Simulation summary

| compound | space group | method | volume [Å³/atom] |
|---|---|---|---|
| CaPd2Si2 | #139 | r²SCAN | 17.4 |